We ran r2SCAN ΔSCF on r2SCAN+rVV10 geometries on a surface Mo atom (bonded to O and 10 Mo, and to O and C of the adsorbate; 1.1 Å below the adsorbate-free surface's top heavy atom) beside intact adsorbed MeCHO on p(2×1)-O/Mo(110) (0.5 ML, threefold hollow) (coverage 0.89 per nm²) and found that its Mo 3d5/2 core-electron binding energy (CEBE) from E$_{F}$ on a scale anchored to one measured line is 228.32 eV, its ΔBE(Mo 3d5/2) vs. the substrate peak is 0.42 eV, its Mo 3d5/2 initial-state shift vs. the substrate line is 0.50 eV and its final-state (screening) contribution to the Mo 3d5/2 binding energy shift from the substrate line is -0.08 eV.